Calculated properties

Q: What does ωB97M-V/SMD//B3LYP-D4 give for the second transition state in the aqueous cleavage of the Ta-O bond of TaO(OH)2-OTaO(OH)2 (a cluster model of Ta2O5) by oxalic acid (3 further explicit waters, etchant at 1 mol/L, a path on which the metal first binds the new group; at this point: Ta-O forms)?
A: The Wiberg index of the scissile Ta–O bond to the leaving group is 1.02, the partial charge on the central Ta from IAO population analysis is 1.99 e, the leaving O atom charge (IAO) is -0.74 e and the bond order (Wiberg) of the nascent Ta–O bond is 0.05.